* PbTi2SnS6 (lead titanium tin sulfide) (space group P4/mmm): DFT (PBEsol) (remark: doubtful) electronic DOS in a window of about ±0.2 eV centered on the Fermi energy 0.276 states/eV per atom
* intermetallic Be2Ir4GaAl (space group R-3m), ε_biax = +1.6% in the (0001) plane, all other strains zero: r2SCAN meta-GGA electronic DOS in a window of about ±0.2 eV centered on the Fermi energy 0.228 states/eV per atom, strain-induced change in total energy 11.05 meV per atom, mean in-plane normal stress in the tension-positive convention 8.795 GPa
* Ni2OSe (space group R-3m): r2SCAN meta-GGA electronic DOS in a window of about ±0.2 eV centered on the Fermi energy 0.657 states/eV per atom, Fermi velocity averaged over the Fermi surface 3.220 10⁵ m/s
* TaW2N3 (tantalum tungsten nitride) (space group Cm): revTPSS electronic DOS in a window of about ±0.2 eV centered on the Fermi energy 0.434 states/eV per atom
* LaRu3SiSb (space group P-6m2), +1.6% [1-100] uniaxial strain, lateral dimensions fixed: DFT (PBE) electronic DOS in a window of about ±0.2 eV centered on the Fermi energy 0.851 states/eV per atom
* LuCoGa5 (space group P4/mmm), -2% uniaxial strain along [001]: DFT-LDA electronic DOS in a window of about ±0.2 eV centered on the Fermi energy 0.266 states/eV per atom, strain-induced change in total energy 3.487 meV per atom, uniaxial tensile stress (negative in compression) -3.532 GPa
* SbNiO3 (space group R3c): DFT (PBEsol) (remark: not the ground state) electronic DOS in a window of about ±0.2 eV centered on the Fermi energy 0.431 states/eV per atom, spin polarization around the Fermi energy -40.61 %, maximum atom-resolved spin moment 1.370 μ_B
* intermetallic TiRu2In (space group P4/mmm): WC electronic DOS in a window of about ±0.2 eV centered on the Fermi energy 0.720 states/eV per atom, Fermi velocity averaged over the Fermi surface 3.096 10⁵ m/s
* IrNi3Ge2Si2 (space group Pm), under biaxial strain of +1.5% in the (100) plane: DFT (PBE) electronic DOS in a window of about ±0.2 eV centered on the Fermi energy 0.321 states/eV per atom, strain-induced change in total energy 3.449 meV per atom, mean in-plane normal stress in the tension-positive convention 2.699 GPa
* intermetallic W2CoNi (space group Fm-3m), at a pressure of 6 GPa: DFT (PBE) (remark: doubtful) electronic DOS in a window of about ±0.2 eV centered on the Fermi energy 1.517 states/eV per atom, Fermi velocity averaged over the Fermi surface 2.933 10⁵ m/s
* CsCl-type RuSi (space group Pm-3m), at 4.5 GPa: DFT-LDA electronic DOS in a window of about ±0.2 eV centered on the Fermi energy 0.124 states/eV per atom
* A15 Mo3Ga (space group Pm-3n): DFT (PBE) electronic DOS in a window of about ±0.2 eV centered on the Fermi energy 0.451 states/eV per atom
* intermetallic Fe2CoPt3Ni2 (space group Pmm2): DFT-LDA electronic DOS in a window of about ±0.2 eV centered on the Fermi energy 0.798 states/eV per atom, spin polarization around the Fermi energy -45.85 %, maximum atom-resolved spin moment 2.971 μ_B
* W3GaN (space group Pm-3m), -3.6% uniaxial strain along [001]: DFT (PBE) electronic DOS in a window of about ±0.2 eV centered on the Fermi energy 0.446 states/eV per atom
* Nb3Ta3PtAl (space group R3): PW91 electronic DOS in a window of about ±0.2 eV centered on the Fermi energy 1.333 states/eV per atom
* intermetallic Zr2MoRh3 (space group R-3m): DFT (PBEsol) electronic DOS in a window of about ±0.2 eV centered on the Fermi energy 0.906 states/eV per atom
* Zr2SeTe3 (space group P3m1), at a pressure of 6 GPa: PBE+D3(BJ) electronic DOS in a window of about ±0.2 eV centered on the Fermi energy 0.452 states/eV per atom
* omega-phase Ti, at a pressure of 2 GPa: r2SCAN meta-GGA electronic DOS in a window of about ±0.2 eV centered on the Fermi energy 0.795 states/eV per atom, Fermi velocity averaged over the Fermi surface 2.303 10⁵ m/s
* Cr4MoN5 (chromium molybdenum nitride) (space group R-3m): DFT (PBEsol) (remark: doubtful) electronic DOS in a window of about ±0.2 eV centered on the Fermi energy 0.907 states/eV per atom
* intermetallic Ag2Al3 (space group P-3m1), uniaxially strained by -4.5% along [0001]: DFT-LDA electronic DOS in a window of about ±0.2 eV centered on the Fermi energy 0.342 states/eV per atom
* YbGeP2 (space group P3m1), at a pressure of 1 GPa: r2SCAN meta-GGA electronic DOS in a window of about ±0.2 eV centered on the Fermi energy 0.349 states/eV per atom, Fermi velocity averaged over the Fermi surface 2.959 10⁵ m/s
* ZrTaCSi (space group R3m): r2SCAN+rVV10 electronic DOS in a window of about ±0.2 eV centered on the Fermi energy 0.601 states/eV per atom, Fermi velocity averaged over the Fermi surface 4.335 10⁵ m/s
* Zr2CN (space group P4/mmm), -3% uniaxial strain along [001]: DFT (PBEsol) electronic DOS in a window of about ±0.2 eV centered on the Fermi energy 0.245 states/eV per atom, Fermi velocity averaged over the Fermi surface 8.096 10⁵ m/s, strain-induced change in total energy 19.51 meV per atom, uniaxial tensile stress (negative in compression) -17.70 GPa
* intermetallic Ag3Sn (space group Pm-3m): r2SCAN meta-GGA electronic DOS in a window of about ±0.2 eV centered on the Fermi energy 0.289 states/eV per atom, Fermi velocity averaged over the Fermi surface 12.11 10⁵ m/s